Q: What does r2SCAN meta-GGA give for HfNb5C4 (space group C2/m, monoclinic)?
A: The volume is 13.4 Å³ per atom.